{"compound": "Cd2Pb4Se3S3", "space_group": "P1", "method": "PET-OMAD-S (machine-learned potential)", "cell volume per atom [Å³/atom]": 25.2}
{"compound": "HfPd₂Se₆", "space_group": "C2/m", "method": "r2SCAN+rVV10", "cell volume per atom [Å³/atom]": 23.2}
{"compound": "NbWMn₄", "space_group": "P3̄m1", "system": "+3% biaxial strain in (0001), no Poisson relaxation", "method": "r²SCAN", "elastic strain energy [meV per atom]": 43.03, "average in-plane stress (σxx + σyy)/2 (tensile > 0) [GPa]": 17.16}
{"compound": "In3Y4BN8", "space_group": "P3m1", "method": "r²SCAN", "electron band mass [m₀]": 0.12}
{"compound": "VCu", "space_group": "P4/mmm", "method": "r²SCAN", "Debye temperature from elastic constants [K]": 390.9}
{"compound": "Hf₂PtS₆", "space_group": "P3̄m1", "method": "PET-OMat-S+D3(BJ) (machine-learned potential)", "C44 [GPa]": 17.26, "ν (Hill average)": 0.218}
{"compound": "NaBBr4", "space_group": "Cmcm", "method": "LDA", "computed bandgap energy [eV]": 3.98}
{"compound": "C12H10Cl2HgN2O4", "space_group": "P-1", "system": "at 0.5 GPa", "method": "HSE06+BSE", "binding energy Eb of the lowest-energy direct exciton [eV]": 1.139}
{"compound": "Ge4H11NO2Te", "space_group": "Pmn21", "method": "HSE06+BSE", "binding energy Eb of the lowest-energy direct exciton [eV]": 1.295, "lowest optically allowed excitonic transition energy [eV]": 2.804}
{"compound": "Fe₃AlInSi₃", "space_group": "P1̄", "system": "(001) biaxial strain, ε = -1%", "method": "MACE-MPA-0 (machine-learned potential)", "elastic strain energy [meV per atom]": 2.409, "average in-plane stress (σxx + σyy)/2 (tensile > 0) [GPa]": -3.047}
{"compound": "ScBr2I", "space_group": "C2/m", "system": "+2.4% biaxial strain in the (001) plane, other dimensions held", "method": "r2SCAN+D3(BJ)", "hole effective mass (harmonic mean over directions) [m₀]": 0.810, "elastic strain energy [meV per atom]": 5.343, "average in-plane stress (σxx + σyy)/2 (tensile > 0) [GPa]": 1.098}
{"compound": "Ga₂Al₄P₅As", "space_group": "Cm", "method": "PET-OMAD-S+D3(BJ) (machine-learned potential)", "bulk elastic modulus [GPa]": 84}
{"compound": "Hg₂Zn₂S₃Te", "space_group": "Cm", "method": "r²SCAN", "strong optical absorption onset E_onset at 10 μm⁻¹ [eV]": 2.218, "optical reflectivity at a wavelength of 589 nm [%]": 25.83, "589 nm refractive index": 3.008, "extinction coefficient k at 589 nm": 0.398, "193 nm refractive index": 1.967, "extinction coefficient k at 193 nm": 1.833}
{"compound": "Mn₃CoIn₄", "space_group": "P4/mmm", "method": "MACE-MPA-0 (machine-learned potential)", "enthalpy of formation [eV per atom]": 0.17}
{"compound": "MoTlOF₂", "space_group": "Imma", "system": "ordered, space group Imma", "method": "GGA-PBEsol", "mass per unit volume [g cm⁻³]": 8.202, "average nearest-neighbor distance [angstrom]": 2.199, "lattice parameter a [angstrom]": 5.716, "unit-cell parameter b [angstrom]": 8.776, "lattice constant c [angstrom]": 5.720}
{"compound": "Ti₄CoCu₈Al₃", "space_group": "P4/mmm", "system": "(001) biaxial strain, ε = -1.6%", "method": "GGA-PBEsol", "lattice parameter a [angstrom]": 2.828, "lattice constant c [angstrom]": 26.03, "mass per unit volume [g cm⁻³]": 6.696, "average nearest-neighbor distance [angstrom]": 2.538, "minimum distance from Ti to its nearest neighbors [angstrom]": 2.631, "largest Ti–ligand distance in the first coordination shell [angstrom]": 3.310}
{"compound": "WIn₂OF₅", "space_group": "I4mm", "method": "r²SCAN", "enthalpy of formation [eV per atom]": -2.18}
{"compound": "Pd2AgSn", "space_group": "P4/mmm", "method": "r²SCAN", "remark": "doubtful: it relaxed to a cell whose proportions differ from the given one's by over 8%", "lowest zone-center optical phonon frequency (negative if imaginary) [1/cm]": 61.40}
{"compound": "LaH₂Br", "space_group": "R3̄m", "method": "r2SCAN+D3(BJ)", "cell volume per atom [Å³/atom]": 18.5}
{"compound": "2H-WTe₂", "system": "-1.5% strain applied along the [112̄0] axis", "method": "MN12-SX", "remark": "doubtful", "strong optical absorption onset E_onset at 10 μm⁻¹ [eV]": 1.706}
{"compound": "AgCu₂Al₄", "space_group": "Cmmm", "system": "at the lattice parameters of RhCu₂Al₄", "method": "rSCAN", "D(E) averaged from about 0.2 eV below to about 0.2 eV above EF [states/eV per atom]": 0.247}
{"compound": "MgTi3N", "space_group": "Pm-3m", "method": "LDA", "enthalpy of formation [eV per atom]": -0.99}
{"compound": "CaYSe2", "space_group": "P4/mmm", "method": "HSE", "remark": "doubtful: it includes the strain energy of another functional's geometry", "total-energy difference E − E_R3̄m [meV per atom]": -2.36}
{"compound": "HfAg₈", "space_group": "I4/mmm", "method": "HSE12", "cell volume per atom [Å³/atom]": 18.1}